First-principles data

AuNiB in Pmn21, on the lattice of PdNiB
functional: WC
DOS within ~0.2 eV of E_F: 0.220 states/eV per atom

monoclinic Ag2CuIn3Sn2 in Pm
functional: SevenNet-0 (machine-learned potential)
remark: doubtful: it relaxed to a cell whose proportions differ from the given one's by over 8%
VRH shear modulus G: 5.45 GPa
Young's modulus E in the Hill approximation: 15.81 GPa
polycrystalline Poisson's ratio ν (Hill average): 0.450
polycrystalline P-wave velocity: 2.778 km/s
transverse wave speed c_T in a polycrystalline solid: 0.836 km/s
Debye temperature Θ_D from the average sound velocity: 99.84 K

BaZrFe4P4 in C2/m, +0.8% biaxial strain in the (100) plane
functional: GGA-PBE
DOS within ~0.2 eV of E_F: 0.626 states/eV per atom
energy difference ΔE with respect to the unstrained lattice: 1.537 meV atom⁻¹
mean in-plane normal stress in the tension-positive convention: 2.055 GPa

Ag2InSn in P-6m2
functional: GGA-PBE
lattice parameter along the a axis: 3.318 Å
unit cell dimension c: 9.297 Å
volumetric mass density: 8.416 g cm⁻³
avg. NN distance r_NN: 2.990 Å
min. Ag–1NN distance: 2.968 Å
longest center-to-vertex distance in the Ag coordination polyhedron: 3.318 Å